compound; space group; case; theory; remark; result
N on C's site with added H near the interface of nitrided SiO2 on the polar faces of 4H-SiC; -; interface 1 of nitrided SiO₂ on Si-face 4H-SiC (0001), 3.8 Å into the 4H-SiC; HSE06; "one site in one model; its depth differs with its charge; not checked against measurements"; "energy required to remove the H atom to a free neutral atom at fixed defect charge +1 -0.33 eV; BE vs. free H atom (E_F at 4H-SiC VB edge, positive = bound) 1.82 eV"
monoclinic ZrO2; P21/c; C on O's site next to Cl on O's site, charge 0, spin 1/2, on the O site with 4 Zr at a mean 2.21 Å and the O site with 3 Zr at a mean 2.09 Å, about C1 symmetry, nucleus: C with 4 Zr at 2.20 to 2.31 Å and 1 Cl at 2.49 Å, part of the defect and with the most spin; PBEsol on HSE06 geometries; this charge is never the stable one; "isotropic ¹³C hyperfine coupling constant 34.5 MHz; dipolar ¹³C hyperfine coupling constant T (A∥ = a_iso + 2T) 51.1 MHz; net unpaired spin inside the atomic Voronoi polyhedron 0.602 electrons"
α-quartz SiO2; P3221; Zr on Si's site next to interstitial Cu, charge 0, spin 1/2, about C1 symmetry, nucleus: Cu with 3 O at 2.13 to 2.44 Å and 1 Zr at 2.61 Å, part of the defect and with the most spin; HSE06; "transition-metal guests' couplings missed their lab check; this charge is never the stable one; much of the isotropic part may be the PAW potential's error; the orbital term is left out, and may be large"; ⁶³Cu isotropic hyperfine constant 4046 MHz
interstitial B at the Si-terminated CoSi₂(111) ∥ N-terminated WC-prototype TaN(0001) coincidence interface; -; area per solute 0.86 nm², supercell with 7:12 surface cells, rotation angle 10.9°, in-plane strains in TaN of -2.2% and -2.2%; r2SCAN; "not checked against measurements; an idealized interface, with no sites tried inside the TaN; it's nearly two separate defects in one place; a lower structure may exist; the clean interface may be only metastable"; segregation energy from its most stable form, which pushes one Co off its site into an interstice, in bulk CoSi2 (negative if bound) (most stable site) -1.40 eV
SrTiO₃-based perovskite alloy with 1 Na on the Sr sublattice and 1 Ta on the Ti sublattice per 8 formula units; -; quasi-random site occupation (one cell), zero-stress geometry; LDA; not checked against measurements; total energy relative to the perovskite end members (0.875 SrTiO₃ + 0.125 NaTaO₃) 38.8 meV per formula unit
GaN (0001) face covered with adsorbed hydrogen; -; neutral Y atom on Ga's site, H on 3 of every 4 surface atoms, 1.05 nm² slab cell; r2SCAN+rVV10; includes a rearrangement of the surface; "mean length of the Y atom's bonds to the host (in the top atomic layer (a covered site)) 2.27 Å; average Y–host bond length at a threefold site of the top atomic layer 2.21 Å; mean distance from Y in the third atomic layer to its bonded host neighbours 2.20 Å; mean Y-host bond length, fifth atomic layer 2.20 Å"
rutile GeO2; P42/mnm; Co on Ge's site, net spin 2 μB at charge -1 and 3 μB at charge -2, in a metastable form at charge -1; DD-r2SCAN; "a lower electronic state was found; such values missed their lab check"; emission FWHM at 0 K for hole capture in charge state -2 0.65 eV
aluminum at the coincidence-lattice interface between the (111) face of Ir and the (001) face of TiN; -; area per solute 1.02 nm², supercell with 16:11 surface cells, rotation angle 4.3°, in-plane strains in TiN of 3.6% and 0.3%; r2SCAN; "this method missed its lab check; an idealized interface, with no sites tried inside the TiN"; "Rice-Wang change in work of separation per solute atom, solute on the Ir fracture surface (negative if embrittling) -0.29 eV; areal change in interface separation energy caused by the solute, solute left on the Ir surface -0.05 J/m^2"